DFT results

Q: What does PBE give for an isolated sheet of CdBrI (biaxially strained in plane by -0.8%)?
A: The calculated VBM–CBM gap is 2.55 eV.

Q: What does HSEsol give for orthorhombic MnTe in Cmc2₁ (remark: doubtful: the step to a band edge, which was taken from another method's bands, may not hold here)?
A: The calculated VBM–CBM gap is 2.92 eV.
Measurements on MnTe (P63/mmc) find a band gap of 1.3 eV (approximate).